Computed values

revPBE+D3(BJ) predicts that the pyrite-type MgTe2 (111) surface (8.2 Å thick film) (remark: doubtful: it includes the strain energy of another functional's geometry) has a surface energy of 0.89 J/m².
GGA-PBE gives Al6As5Sb in P3m1, no. 156 a formation energy of -0.42 eV per atom.
GGA-PBEsol gives SrCaNi4As4 in C2/m a lattice constant a of 10.76 Å, a lattice constant b of 4.085 Å, a lattice constant c of 8.169 Å, a density of 6.622 g/cm³, a mean distance to the nearest neighbour of 2.499 Å and a β of the conventional cell of 112.4 °.
LDA predicts that the Cu2Al3 (10-10) surface in P-3m1, no. 164 (3.6 Å thick film) has a surface energy of 1.79 J/m².